DFT results

Within r2SCAN, β-lanthanum pentaborate is found to have a mean longitudinal optical phonon energy of 66 meV.
Within r²SCAN+rVV10 and r²SCAN, BaSb (P-62m) is found to have a mean longitudinal optical phonon energy of 16 meV.